Calculated properties

crystal & symmetry & method & result \\
\hline
triclinic TiPuF6 & P-1 & r2SCAN+U & energy above hull 94 meV/atom; density 5.23 g/cm³ \\
orthorhombic Al3YLa2 & Cmmm & DFT-r2SCAN & mean Bader charge (La) 1.06 e; mean Bader charge (Y) 1.40 e; mean Bader charge (Al) -1.17 e \\